Simulation summary

Cd$_{3}$Hg$_{4}$STe$_{6}$ (space group Cm) / PET-MAD-S 1.6 (machine-learned potential) / G$_{H}$: 12.99 GPa / Young's modulus E in the Hill approximation: 35.20 GPa / Poisson's ratio (Hill): 0.355
FrCdP (space group P4/nmm) / PET-MAD-S 1.6+D3(BJ) (machine-learned potential) / G$_{H}$: 16.34 GPa / Young's modulus E in the Hill approximation: 41.91 GPa / single-crystal elastic constant C11: 55.56 GPa / single-crystal elastic constant C12: 12.10 GPa / single-crystal elastic constant C13: 24.41 GPa / single-crystal elastic constant C33: 58.11 GPa
BiGaHRb (space group P3m1) / PET-MAD-S 1.6+D3(BJ) (machine-learned potential) / G$_{H}$: 18.81 GPa / Young's modulus E in the Hill approximation: 45.60 GPa / single-crystal elastic constant C11: 69.23 GPa / single-crystal elastic constant C12: 17.56 GPa / single-crystal elastic constant C13: 11.38 GPa / single-crystal elastic constant C33: 34.11 GPa
Ge$_{3}$O$_{8}$Zr (space group P2) / r2SCAN / G$_{H}$: 85.85 GPa / Young's modulus E in the Hill approximation: 229.5 GPa / formation energy referenced to the Pbcn phases of GeO$_{2}$ and ZrO$_{2}$: 46.90 meV per atom / Poisson's ratio (Hill): 0.336 / polycrystalline longitudinal elastic wave velocity v$_{l}$: 7.556 km s⁻¹ / transverse wave speed c$_{T}$ in a polycrystalline solid: 3.752 km s⁻¹